Simulation summary

| formula | space group | system | measured | theory | result |
|---|---|---|---|---|---|
| Ti-Ag-Cu-Al compound Ti<sub>2</sub>AgCuAl<sub>2</sub> | P-6m2 | - | - | DFT-LDA | near-Fermi-level density of states (DOS, window half-width ≈ 0.2 eV) 0.985 states/eV per atom |
| YAgZn | P-6m2 | - | - | HSEsol+SOC | calculated band gap 0.0 eV |
| HfSnSe<sub>2</sub>Te<sub>2</sub> | P-3m1 | - | - | rVV10 | E<sub>f</sub> -0.6 eV atom⁻¹ |
| Ca-La-Cd-Cu compound CaLaCdCu | F-43m | - | - | PET-OMAD-S (machine-learned potential) | bulk modulus B 49 GPa |
| HgCd<sub>2</sub>STe<sub>2</sub> | C2 | - | - | DFT-LDA | bulk modulus B 43 GPa |
| NbW<sub>2</sub>RuN<sub>4</sub> (niobium tungsten ruthenium nitride) | P3m1 | - | - | AM05 | calculated band gap 0.0 eV |
| Cu<sub>3</sub>TaS<sub>2</sub>Te<sub>2</sub> | Cmm2 | [010] axis strained uniaxially by +1.5% | - | GGA-PBEsol | static k value 9 |
| BiAlO2S | P4mm | - | - | AFQMC | cohesive energy E<sub>c</sub> 4.793 eV atom⁻¹ |
| A15 Mo3Al | Pm-3n | - | - | PBEsol+DMFT | highest long-lived on-site d-electron moment in the paramagnetic (PM) phase 0.036 μB; maximum instantaneous local moment of a d shell 1.749 μB; quasiparticle mass enhancement factor m*/m<sub>b</sub> 1.101 |
| Nb-Ni-Mg compound NbNi<sub>2</sub>Mg | P4/mmm | in the NbNi<sub>2</sub>In lattice | - | r²SCAN | ρλ figure of merit for basal-plane transport 13.07 10⁻¹⁶ Ω m²; ρ<sub>0λ</sub> along c 14.88 10⁻¹⁶ Ω m² |
| K<sub>2</sub>HgSnSe<sub>4</sub> (potassium mercury tin selenide) | I-42m | +3% isotropic strain within the (001) plane | - | PET-MAD-S 1.6 (machine-learned potential) | frequency of the lowest Γ-point optical mode (negative values denote imaginary frequencies) 32.35 cm-1 |
| CuPt-ordered Ga2PAs | R3m | +0.5% biaxial strain in the (0001) plane | GaP0.5As0.5 (alloy, F-43m): smallest direct gap 2.04 eV (polycrystal, 1e+17 carriers per cm³, 300 K, electroreflectance) | TPSSh | calculated minimum vertical band gap 1.695 eV |